Q: What does r²SCAN+rVV10//rev-vdW-DF2 give for the reaction Zn(C2H5)2* → Zn(C2H5)* + C2H5* on Ir(111) precovered with 1.9 hfac per nm² (1.61 nm² cell, hfac: hexafluoroacetylacetonate) (remark: the same calculation in rev-vdW-DF2 missed its lab check on clean surfaces' barriers; the clean surface's cell may differ in width; further bonds break past the saddle)?
A: The transition-state destabilization relative to the clean surface, both energies referenced to the gas (positive = less stable) is -0.14 eV.

Task: estimate the r²SCAN+rVV10//rev-vdW-DF2 result for the reaction Ni(tmeda)Cl2* → Ni(CH3N(CH2)CH2CH2N(CH3)CH3)Cl2* + H* on Ni/Si-terminated NiSi(111) precovered with 5.2 Cl per nm² (1.54 nm² cell, tmeda: tetramethylethylenediamine) (remark: the same calculation in rev-vdW-DF2 missed its lab check on clean surfaces' barriers; the layer rearranges into a higher form than its reference, and a lower one may exist; the search may have missed a lower arrangement of the layer; may be bound too weakly, as this method favours another spin; it binds differently on the clean surface).
Answer: transition-state destabilization relative to the clean surface, both energies referenced to the gas (positive = less stable) 1.63 eV